optPBE-vdW run on tetragonal Pd5Cu2Sb [#139], (100) facet, 10.1 Å slab finished: density of electronic states g(E) within roughly 0.2 eV on either side of the Fermi level = 0.461 states/eV per atom
WC run on AuAg4Al [Cmmm], (010) surface, 12.5 Å film finished: density of electronic states g(E) within roughly 0.2 eV on either side of the Fermi level = 0.298 states/eV per atom
GAM run on LaZnAs2 [P4/nmm], (100) surface, 8.1 Å film finished: density of electronic states g(E) within roughly 0.2 eV on either side of the Fermi level = 0.318 states/eV per atom
OFR2 run on tetragonal V3Cu2 [#139] finished: density of electronic states g(E) within roughly 0.2 eV on either side of the Fermi level = 0.734 states/eV per atom
HSE run on orthorhombic PtNiCu3 [#44] finished: density of electronic states g(E) within roughly 0.2 eV on either side of the Fermi level = 0.360 states/eV per atom
optPBE-vdW run on tetragonal Ta8Ni [#139], (110) facet, 13.5 Å slab finished: density of electronic states g(E) within roughly 0.2 eV on either side of the Fermi level = 1.105 states/eV per atom
r²SCAN run on hexagonal ScZrIn [#194], (10-10) facet, 4.3 Å slab (remark: doubtful: the cells may differ in a second way, such as a distortion that only some of them made, so their differences needn't come from the stated change) finished: density of electronic states g(E) within roughly 0.2 eV on either side of the Fermi level = 1.507 states/eV per atom
GGA-PBEsol run on rhombohedral TiTa2Ru4Al [#166], (11-20) facet, 8.7 Å slab finished: density of electronic states g(E) within roughly 0.2 eV on either side of the Fermi level = 0.588 states/eV per atom
GGA-PBEsol run on rock-salt ZrN [Fm-3m], (001) surface, 15.9 Å film finished: density of electronic states g(E) within roughly 0.2 eV on either side of the Fermi level = 0.339 states/eV per atom
r2SCAN+D3(BJ) run on monoclinic ordered MoSe1.5Te0.5 [#6], sheet, 2L finished: density of electronic states g(E) within roughly 0.2 eV on either side of the Fermi level = 0.148 states/eV per atom
HSE12 run on rhombohedral MgHfSn2 [#166], (11-20) facet, 8.3 Å slab finished: density of electronic states g(E) within roughly 0.2 eV on either side of the Fermi level = 0.360 states/eV per atom
r²SCAN run on tetragonal TaCoNi2 [#119], (100) facet, 7.2 Å slab finished: density of electronic states g(E) within roughly 0.2 eV on either side of the Fermi level = 1.030 states/eV per atom
r²SCAN run on tetragonal ScAl2Si [#119] finished: density of electronic states g(E) within roughly 0.2 eV on either side of the Fermi level = 0.321 states/eV per atom, mean carrier speed at the Fermi energy = 6.740 10⁵ m/s
LDA run on tetragonal Ag3Cu [#129] finished: density of electronic states g(E) within roughly 0.2 eV on either side of the Fermi level = 0.278 states/eV per atom
GGA-PBEsol run on tetragonal LaNbMnGe2 [#119], (100) facet, 4.0 Å slab finished: density of electronic states g(E) within roughly 0.2 eV on either side of the Fermi level = 0.875 states/eV per atom, spin polarization near E_F = -9.25 %, largest on-site spin moment = 2.206 μ_B
GGA-PBEsol run on tetragonal ScTi2Ga4 [#139], (101) facet, 12.5 Å slab finished: density of electronic states g(E) within roughly 0.2 eV on either side of the Fermi level = 0.910 states/eV per atom